DFT results

optB88-vdW//rev-vdW-DF2 predicts that Ir(hfac)(CO)2 adsorbed on Ir(211) precovered with 4.4 Al per nm² (1.82 nm² cell, hfac: hexafluoroacetylacetonate) (remark: the same calculation in rev-vdW-DF2 missed its lab check on clean surfaces; it may split as it lands) has an adsorption energy E<sub>ads</sub> (negative = bound) of -5.66 eV. HSE06-D3//r2SCAN+rVV10 gives acetylacetone (enol) adsorbed on α-cristobalite SiO2(101) with 4.9 OCH3 per nm² (0.61 intact molecules per nm²) (remark: not checked against measurements; distant slab atoms move, so it may depend on the cell's size) an adsorption energy (negative if bound) of -0.47 eV. rev-vdW-DF2 gives RuF5 adsorbed on Al-terminated RuAl(100) precovered with 11.2 F per nm² (1.07 nm² cell) (remark: this method missed its lab check on clean surfaces; the surface itself rearranges; the layer rearranges into a higher form than its reference, and a lower one may exist) an adsorption energy E<sub>ads</sub> (negative = bound) of -5.14 eV. optB88-vdW//rev-vdW-DF2 gives Ru(acac)2(CO)2 adsorbed on Ru(10-15) precovered with 5.9 O per nm² (1.69 nm² cell, acac: acetylacetonate) (remark: the same calculation in rev-vdW-DF2 missed its lab check on clean surfaces; the layer rearranges into a higher form than its reference, and a lower one may exist; the search may have missed a lower arrangement of the layer) an adsorption energy E<sub>ads</sub> (negative = bound) of -2.15 eV. RPBE//rev-vdW-DF2 gives C<sub>2</sub>H<sub>4</sub> adsorbed on the (100) facet of NiAl with Al as the terminating layer (remark: the same calculation in rev-vdW-DF2 missed its lab check) an adsorption energy E<sub>ads</sub> (negative = bound) of -1.25 eV and an energy of formation from CH<sub>4</sub>(g) and H<sub>2</sub>(g) of 1.18 eV. rev-vdW-DF2 predicts that HI/Mo(110) with 1.7 preadsorbed C6H5C2H5 per nm² (1.75 nm² cell, PhEt: ethylbenzene) (remark: this method missed its lab check on clean surfaces; the search may have missed a lower arrangement of the layer) has an adsorption energy E<sub>ads</sub> (negative = bound) of -0.86 eV. r2SCAN+rVV10 gives GaEt3 adsorbed on bare rutile SnO2(110) (0.78 intact molecules per nm²) (remark: not checked against measurements; partly dissociated, with a bond stretched by over 18%; the gap nearly closes, so it's sensitive to the cell and method; depends on the slab's thickness; at best metastable, as a reacted form is lower in r2SCAN+rVV10) an adsorption energy (negative if bound) of -1.81 eV. rev-vdW-DF2 predicts that CoI<sub>2</sub>/CoSi<sub>2</sub>(110) with mixed Co/Si termination (remark: this method missed its lab check) has an adsorption energy E<sub>ads</sub> (negative = bound) of -4.04 eV and a formation energy E<sub>f</sub> with respect to solid cobalt and gaseous HI and H<sub>2</sub> of -2.96 eV. RPBE-D3//r2SCAN+rVV10 gives HCOOH adsorbate on the (110) face of fluorinated rutile TiO<sub>2</sub>, 5.2 terminal F/nm² and 5.2 bridging F/nm² (0.87 intact molecules per nm²) (remark: not checked against measurements; depends on the slab's thickness; the surface is metastable, as it has a lower form) an adsorption energy (negative if bound) of 0.01 eV. r2SCAN+rVV10//rev-vdW-DF2 gives SiH<sub>3</sub>CH<sub>3</sub> adsorbate on Ni/Si-terminated NiSi(111) with a preadsorbed dmap density of 1.9 nm⁻² (1.54 nm² cell, dmap: 1-dimethylamino-2-propoxide) (remark: the same calculation in rev-vdW-DF2 missed its lab check on clean surfaces; an adsorbed state may be short-lived; the layer has a lower arrangement that the search missed) an adsorption energy E<sub>ads</sub> (negative = bound) of -0.27 eV. rev-vdW-DF2//r2SCAN+rVV10 predicts that CF<sub>2</sub> adsorbed on fluorinated MgO(111) with 13.1 bridging F per nm² (1.09 intact molecules per nm²) (remark: not checked against measurements) has an adsorption energy (negative if bound) of -0.11 eV. rev-vdW-DF2//r2SCAN+rVV10 gives SiMe3Cl adsorbed on bare Si(111), with adatoms and rest atoms (2×2) (0.65 intact molecules per nm²) (remark: the same calculation in r2SCAN+rVV10 missed its lab check; at best metastable, as a reacted form is lower in r2SCAN+rVV10) an adsorption energy (negative if bound) of -0.47 eV. optB88-vdW//rev-vdW-DF2 gives CH3 adsorbed on Ru/Si-terminated CsCl-type RuSi(110) precovered with 3.1 PF3 per nm² (0.97 nm² cell) (remark: the same calculation in rev-vdW-DF2 missed its lab check on clean surfaces) an adsorption energy E<sub>ads</sub> (negative = bound) of -1.76 eV and a change in adsorption energy relative to the clean surface (positive = weaker binding) of 0.04 eV. optB88-vdW//rev-vdW-DF2 predicts that adsorbed SiH<sub>3</sub>Cl on the Si-terminated (10-12) surface of TaSi<sub>2</sub> at a preadsorbed Si coverage of 11.8 atoms nm⁻² (in-plane cell area 1.53 nm²) (remark: the same calculation in rev-vdW-DF2 missed its lab check on clean surfaces) has an adsorption energy E<sub>ads</sub> (negative = bound) of -0.50 eV. rev-vdW-DF2//r2SCAN+rVV10 predicts that SiH(NMe2)3 adsorbed on hydroxylated wurtzite ZnO(0001), with 5.6 bridging OH per nm² (coverage 0.92 per nm², intact) (remark: not checked against measurements; the slab has an unscreened polarization field; a bond of the surface opens) has an adsorption energy (negative if bound) of -1.29 eV. RPBE//rev-vdW-DF2 predicts that MoF<sub>5</sub> on N(CH<sub>3</sub>)<sub>2</sub>-covered, Si-terminated Mo<sub>3</sub>Si(110) (N(CH<sub>3</sub>)<sub>2</sub> coverage 3.0 nm⁻²) (in-plane cell area 1.35 nm²) (remark: the same calculation in rev-vdW-DF2 missed its lab check on clean surfaces; the layer rearranges into a higher form than its reference, and a lower one may exist) has an adsorption energy E<sub>ads</sub> (negative = bound) of -0.87 eV.